Simulation summary

In-doped polar orthorhombic HfO<sub>2</sub> (Pca2₁) with In on 12.5% of cation sites and charge-compensating vacancies on 3.12% of O sites, 0 GPa, Hf<sub>28</sub>In<sub>4</sub>O<sub>62</sub> quasirandom supercell, single configuration | PBEsol (remark: not checked against measurements) | mean electronic dielectric constant 5.06